First-principles data

## chalcopyrite ZnGeN<sub>2</sub>, (110) facet, top layer N, then ZnGe, from the bulk band edges
HSE06 hybrid DFT results
ionisation energy: 6.71 eV

## sapphire (Al<sub>2</sub>O<sub>3</sub>), complex formed by N incorporated on the O sublattice and an Al vacancy
HSE06 hybrid DFT results
remark: N_O–v_Al can rearrange into a lower defect
metastable (+4/+3) level relative to the valence band maximum: 1.51 eV
metastable (+4/+3) level's depth below the conduction band minimum: 6.60 eV
metastable (-1/-2) level relative to the valence band maximum: 3.15 eV
metastable (-1/-2) level's depth below the conduction band minimum: 4.95 eV
metastable (-2/-3) level relative to the valence band maximum: 2.89 eV
metastable (-2/-3) level's depth below the conduction band minimum: 5.22 eV

## AsSe<sub>2</sub> (space group C2/m), (110) facet, top layer As, then Se
r²SCAN+rVV10 results
tensile surface stress τ averaged over in-plane directions: 0.0 N/m

## Cu<sub>3</sub>PSe<sub>3</sub>S (space group Cm), (001) facet, top layer half a layer of Cu, then Se, from the bulk band edges
r2SCAN meta-GGA results
ionisation energy: 4.69 eV

## KTaOI<sub>4</sub> (space group C2)
r²SCAN+rVV10 results
energy cost of exfoliation per unit area (ΔE<sub>exf</sub>): 15.5 meV/Å²
E<sub>exfoliation</sub>: 72 meV/atom
ionisation energy of the monolayer: 6.01 eV
χ (monolayer): 4.91 eV

## 4H-SiC, Ni incorporated on the C sublattice, site 2a: 0 0 0.19
HSE06 hybrid DFT results
(+2/+1) level relative to the valence band maximum: 1.65 eV
(+2/+1) level's depth below the conduction band minimum: 1.50 eV
(+1/0) level relative to the valence band maximum: 1.92 eV
(+1/0) level's depth below the conduction band minimum: 1.22 eV
(0/-1) level relative to the valence band maximum: 2.75 eV
(0/-1) level's depth below the conduction band minimum: 0.39 eV

## C<sub>14</sub>H<sub>14</sub>Cl<sub>2</sub>N<sub>4</sub>Pb (space group P2/c), (001) facet, top layer Cl (out of CCl), then H, Pb, C, NH, CCl and H, from the bulk band edges
HSE06 hybrid DFT results
ionisation energy: 6.80 eV

## Ag<sub>2</sub>HgGeTeSe<sub>3</sub> (space group Cm), (110) facet, top layer half a layer of Hg, then Te and, on the other side, top layer half a layer of Hg, then Se
r²SCAN+rVV10 results
average surface energy: 0.37 J/m²
average of the principal surface stresses (mean of both faces, tension positive): 0.1 N/m

## Nb<sub>4</sub>Co<sub>4</sub>Si<sub>7</sub> (space group I4/mmm), (101) facet, top layer Si (out of Co<sub>2</sub>Si), then NbSi<sub>2</sub> (out of NbSi<sub>3</sub>) and 2 Co
r2SCAN meta-GGA results
work function Φ: 4.38 eV

## GeSi7 (space group P-43m), Al on Ge's site, in the growth that favours it most
r²SCAN with HSE06 band edges results
E<sub>form</sub> at the VBM (q = 0): 1.24 eV
E<sub>form</sub> at the VBM (q = -1): 1.29 eV

## BaMg<sub>2</sub>Sb<sub>2</sub> (space group P-3m1), (0001) facet, top layer half a layer of Ba, then Sb
r²SCAN+rVV10 results
remark: The ionisation energy lies outside the usual range, so it may be wrong
surface energy: 0.87 J/m²

## CaReO<sub>4</sub>Cl·2H<sub>2</sub>O (space group Cmcm), (110) facet, top layer Ca, then O, from the bulk band edges
HSE06 hybrid DFT results
electron affinity: 2.81 eV